Simulation summary

| crystal | case | functional | remark | initial-state Ga 1s binding-energy shift (relative to its element's mean in the defect-free film) [eV] | initial-state Ga 1s binding-energy shift (relative to the same atom without the defect) [eV] |
|---|---|---|---|---|---|
| a-InGaZnO4 obtained at a quenching rate of 270 K ps⁻¹ | Ga atom (bonded to 4 O; 3.32 Å from the defect) at an O vacancy holding one H (charge +1; as H on metal; the missing O was bonded to 2 In, 1 Ga and 1 Zn; nearest metals Ga at 1.8 Å, Zn at 2.2 Å, In at 2.6 Å, In at 2.8 Å and Ga at 3.3 Å) | r2SCAN | not checked against measurements; a learned potential made the glass; without the cell's charged background, about 0.2 eV higher per unit of positive charge; with the core hole its sign may differ | 0.05 | 0.03 |
| Ga2O3 (amorphous) | Ga atom (bonded to 6 O; to 5 O without the defect; 3.80 Å from the defect) at an O vacancy (charge 0; the missing O was bonded to 3 Ga; nearest metals Ga at 1.7 Å, Ga at 1.9 Å, Ga at 3.1 Å, Ga at 3.2 Å and Ga at 3.7 Å) | r2SCAN | not checked against measurements; a learned potential made the glass; includes a lasting rearrangement of the glass; with the core hole its sign may differ | -0.36 | -0.16 |